Simulation summary

compound & symmetry & case & theory & remark & result \\
\hline
orthorhombic TiGa2 & Cmmm & - & r2SCAN & doubtful: the cells may differ in a second way, such as a distortion that only some of them made, so their differences needn't come from the stated change & density of states N(E) averaged over approximately E_F ± 0.4 eV 0.607 states/eV per atom; highest zone-center phonon frequency of the computed cell 279.1 1/cm \\
tetragonal TiRuCuSn & I-4m2 & - & PBEsol & - & Θ_D (elastic) 254.0 K \\
monoclinic Mg2NbN3 & C2/c & - & LDA & - & average volume per atom 12.1 Å³/atom \\
L21 TaCo2Ga & - & -3.6% biaxial (001) strain at constant perpendicular cell length & r2SCAN & without LO-TO splitting & ω_max(Γ) 271 1/cm \\